Simulation summary

A surface Ru atom (bonded to 9 Ru, and to Zn of the adsorbate; 0.1 Å above the adsorbate-free surface's top heavy atom; one of 2 alike) beside intact adsorbed ZnMe2 on uncovered (0001) face of ruthenium (adsorbed at an areal density of 0.99/nm²) was studied in RPBE ΔSCF on r2SCAN+rVV10 geometries (remark: its lab check passed, but had no case like this; at best metastable, as a reacted form is lower), where its E<sub>B</sub>(Ru 3d5/2) (E<sub>F</sub> = 0, calibrated to one experimental line) equals 279.72 eV and its XPS chemical shift of Ru 3d5/2 from the substrate component equals -0.27 eV.
A Ru atom (in O2Ru; bonded to 2 O, and to 2 Si of the surface) of reacted RuO4 (split into O2Ru (on Si) and 2 × O (on Si)) on F–Si(100)(2×1) with one Si–F bond per dimer atom (adsorbed at an areal density of 0.85/nm²) was studied in r2SCAN ΔSCF on r2SCAN+rVV10 geometries (remark: its lab check passed, but had no case like this; its calibration, in a metal, may not carry over; other products may be lower; less sure, as electrons probably drifted into a level that the hole pulls down; less sure for a transition metal in a compound), where its E<sub>B</sub>(Ru 3d5/2) (adsorbate-free surface E<sub>vac</sub> = 0, calibrated to one experimental line) equals 288.35 eV.
Within HSE06 ΔSCF on r2SCAN+rVV10 geometries, a Ru atom (in HO3Ru; bonded to 3 O, and to 2 Ge of the surface) of reacted RuO4 (split into GeHO3Ru (with GeH from the slab, on Ge) and O (on Ge)) on H–Ge(100)(2×1) with one Ge–H bond per dimer atom (adsorbed at an areal density of 0.78/nm²) (remark: its lab check passed, but had no case like this; its calibration, in a metal, may not carry over; other products may be lower; less sure, as electrons probably drifted into a level that the hole pulls down; less sure for a transition metal in a compound) is found to have an E<sub>B</sub>(Ru 3d5/2) (adsorbate-free surface E<sub>vac</sub> = 0, calibrated to one experimental line) of 287.10 eV.